Calculated properties

r2SCAN predicts that a (11-20) film of ScAlN2 (about 9 Å thick ({110} on the underlying cubic axes), with Ga for the outermost Al) has a theoretical smallest direct gap of 1.406 eV.
PET-OMat-S+D3(BJ) (machine-learned potential) gives AlAs₂Ga₂Sb(1 0 0) [I4̄m2] (4.2 Å thick) a surface energy of 0.67 J/m2.
r2SCAN gives ordered ZnSe₀.₂₅S₀.₇₅ [P4̄3m] (remark: doubtful: it includes the strain energy of another functional's geometry) an energy of mixing from ZnS and ZnSe in the F-43m structure of 7.737 meV/atom.
LDA predicts that the Sb_Sn defect in ordered Sn₀.₁Si₀.₉ [R3m] (1 out of 4) (remark: doubtful: it includes the strain energy of another functional's geometry) has a substitution energy of 0.32 eV.
PBE predicts that a neutral Si vacancy (next to 1 Ge, 4 Si, 4 Ta and 1 W) in Ta2W3Ge5Si5 [Cm] (45-atom cell, from the pure elements) (remark: doubtful: it includes the strain energy of another functional's geometry) has a defect formation energy of 2.75 eV.
vdW-DF-cx predicts that C₃Ge₂Si₃ [Fmm2] has a theoretical smallest direct gap of 0.594 eV.
MACE-MPA-0 (machine-learned potential) predicts that the P_Te defect in MgTe [Cmc2₁] (+1.5% (101̄0) epitaxial strain, dopant fraction 1/16) has a substitution energy of 0.82 eV.
LDA gives a sheet of TiS2 [P-3m1] (1 layer) (remark: doubtful) a density of states within about 0.2 eV of the Fermi level of 0.181 states/eV per atom.
HSE06 predicts that the (11-20) surface of Be3ZnS2Se2 [R3m] (9.0 Å film) has an ionization energy of 6.37 eV.
r2SCAN0 gives As₂Ga₃Sb [Cm] a theoretical widest gap near the Fermi level of 2.025 eV and a theoretical gap between filled and empty levels of 2.025 eV.
PBE gives MgSr₇ [P6̄m2] (remark: doubtful) a density of states within about 0.4 eV of the Fermi level of 1.256 states/eV per atom.
r2SCAN+rVV10 gives a two-dimensional structure of BiSbTe₃ [C2/m] (number of layers: 2) an ionization energy of 4.91 eV.
PET-OMat-S+D3(BJ) (machine-learned potential) predicts that the (010) surface of HfSiO4 [Cmmm] (9.8 Å film) has a surface energy of 1.78 J/m2.
PW91 gives the Al_Ga defect (site 3 of 6) in AsGa₆P₅ [Pm] (1 out of 12) a theoretical gap between filled and empty levels of 1.335 eV.
PBE predicts that a two-dimensional structure of BiSbSe₃ [R3m] (number of layers: 3) has a theoretical smallest direct gap of 0.269 eV.
PBEsol predicts that NbO₄Y(0 0 1) [P2₁] (10.6 Å thick) has a mean distance to the nearest neighbour of 2.007 Å, a distance between the film's outermost nuclei of 9.546 Å and a shortest distance between two atoms of 1.917 Å.
r2SCAN predicts that Si₄TaTi(0 1 0) [Amm2] (7.1 Å thick) has a theoretical band gap of 0.00 eV.
LDA gives the B_Si defect (site 1 of 2) in HfO₈Si₂Sn [I4̄m2] (B doping level: 25%) a net spin moment of the cell of 1 μB and a largest spin moment on one atom of 0.222 μB.
PBEsol gives ordered CdS₀.₇₅Te₀.₂₅ [Pmm2] an energy of formation of -0.55 eV/atom.
PBEsol gives the Cd_Ag defect in AgBiBr₆Cs₂ [Fm3̄m] (1 out of 4) a lattice constant a of 11.23 Å, a mean distance from the doped site to its 6 nearest neighbours of 2.766 Å and a change in volume per atom of 1.188 %.
PBEsol gives CuNi₂Zn(1 1 0) [Fm3̄m] (4.0 Å thick) a surface energy of 1.88 J/m2.
LDA predicts that Ge₂LaNi₂ [I4/mmm] has a volume of 16.4 Å³/atom.
HSE06@PBE predicts that a sheet of SiAs has a theoretical band gap of 2.38 eV.
LDA predicts that the (100) surface of CaMnO3 [Pnma] (8.0 Å film) (remark: not the ground state) has an ionization energy of 5.83 eV.
SCAN predicts that a neutral C interstitial in delta-WN [P-6m2] (36-atom cell, W-rich) (remark: doubtful: it includes the strain energy of another functional's geometry) has a defect formation energy of 2.25 eV.
PBEsol gives the v_Nb (q = 0) defect (site 2 of 2) in LaNb₂O₈Y [C2] (supercell of 24 atoms) a net spin moment of the cell of 5 μB and a largest spin moment on one atom of 0.846 μB.
PBEsol predicts that CuGaS₂ [R3̄m] has a density of states within about 0.4 eV of the Fermi level of 0.381 states/eV per atom.
AM05 gives the v_Mg (q = 0) defect (next to 4 Ga and 4 K) in Ga₃K₂Mg₃ [R3m] (supercell of 32 atoms) a density of states within about 0.4 eV of the Fermi level of 0.324 states/eV per atom.
PBE+D3(BJ) predicts that NbS₄Sb [P2/m] has a mean spacing of the layers of 5.556 Å.
PBE+D3(BJ) predicts that SSe₂ [C2] has an energy of mixing from Se and S in the P3221 structure of 22.28 meV/atom.
LDA gives fluorite-type PtSn₂(1 1 1) (11.3 Å thick) a theoretical band gap of 0.00 eV.
PBEsol gives NbP [Fdd2] (with +0.75% equibiaxial strain applied parallel to (110)) a lattice constant a of 4.676 Å, a lattice constant b of 4.726 Å and a lattice constant c of 11.39 Å.